formula & symmetry & theory & result \\
\hline
K2ZnSbS4H & P-1 & r²SCAN & electron mass (at 13° from a) 0.48 m_e; electron mass (at 18° from [011]) 1.4 m_e; electron mass (at 8° from [01−1]) 2.6 m_e \\
PbBaF4 & P4/mmm & HSE06 & theoretical least direct gap 6.39 eV; theoretical band gap with spin-orbit coupling 4.99 eV; theoretical least direct gap with spin-orbit coupling 6.06 eV \\
In3K2CsBr6 & C2/m & r2SCAN+rVV10 shifted to the HSE06 gap & onset of direct absorption at 1 per μm 3.52 eV; theoretical onset above band gap 0.41 eV; onset of direct absorption at 10 per μm 3.82 eV; direct absorption at 589 nm 0.00 per μm; efficiency of an ideal solar cell 0.5 μm thick by direct absorption 1.1 % \\
NpLa2LiS6 & P21/c & HSE06 & theoretical band gap 1.81 eV \\
Au2RhNb2 & Immm & r²SCAN & absorption of a small sphere in water (400 to 700 nm) 12 μm²/μm³; absorption of a small sphere in water (700 to 1350 nm) 3.7 μm²/μm³ \\
SnLi6I8 & Fm-3m & r2SCAN+rVV10 & energy above hull 11 meV/atom; cohesive energy 2.84 eV/atom; density 4.42 g/cm³; formation energy with spin-orbit coupling -1.169 eV/atom \\
CrScZnS4 & Imma & r²SCAN & theoretical least direct gap slope with log volume 2.04 eV; log moment slope with log volume 0.34; hydrostatic bulk modulus 86.7 GPa \\
LiCsO & Cmce & HSE06 & theoretical least direct gap 3.80 eV; theoretical band gap with spin-orbit coupling 3.78 eV \\